First-principles data

Crystal  Space group  System  Functional  Result
PbSb2O6  P-31m  partner: Ag(001)  r2SCAN+rVV10  adhesion energy per unit area on Ag(001) calculated with r2SCAN+rVV10 0.40 J/m2; adhesion-to-cohesion ratio for contact with silver (001) at the r²SCAN-rVV10 level 0.16; γ_int with Ag(001) (r²SCAN+rVV10) 1.44 J/m2
Ge2Si2O7  #15  -  r2SCAN+rVV10  adhesion energy per unit area on Ag(001) calculated with r2SCAN+rVV10 2.05 J/m2; γ_int with Ag(001) (r²SCAN+rVV10) 0.69 J/m2; adhesion-to-cohesion ratio for contact with silver (001) at the r²SCAN-rVV10 level 0.80